* CrSb in P63/mmc, on the lattice of CrAs: PBEsol mean distance to the nearest neighbour 2.485 Å, mean distance from the Sb site to its 6 nearest neighbours 2.485 Å
* Mo2W in Fmmm, +2% biaxial strain in the (100) plane: LDA density of states within about 0.2 eV of the Fermi level 0.564 states/eV per atom, mean Fermi velocity 7.606 10⁵ m/s, energy relative to the unstrained cell 20.88 meV/atom, mean in-plane stress, positive in tension 11.01 GPa
* MoN5Nb2Zr2 in R3m: PET-OMAD-S (machine-learned potential) (remark: without LO-TO splitting) highest zone-center phonon frequency 572 cm-1
* N5NbTi4 in I4/m, -3% biaxial strain in the (001) plane: r2SCAN strain normal to the (001) plane 1.293 %